We ran r²SCAN on TaGe (Pnma) and found that its mean interband contribution to Im ε between 800 and 2500 nm is 29.9, its average 700–1350 nm optical absorption per particle volume for a small spherical nanoparticle in water is 5.9 μm² per μm³ and its average 400–700 nm optical absorption per particle volume for a small spherical nanoparticle in water is 11.5 μm² per μm³.

When Ti₇TaC₈ (Fm3̄m) is calculated with r²SCAN, the mean interband contribution to Im ε between 800 and 2500 nm is 11.5, the average 700–1350 nm optical absorption per particle volume for a small spherical nanoparticle in water is 5.7 μm² per μm³ and the average 400–700 nm optical absorption per particle volume for a small spherical nanoparticle in water is 9.9 μm² per μm³.